{"formula": "polar o-phase (Pca21) HfO2 (010) film with 6 layers of metal ions and vacuum on both sides", "case": "polar along c, each face carrying 1 HF per 26 Å² surface cell", "xc": "HSE06 on r2SCAN+rVV10 geometries", "remark": "not checked against measurements; the bare film is only metastable", "reaction energy per HF taken up by the bare film (negative if exothermic) [eV]": -2.315}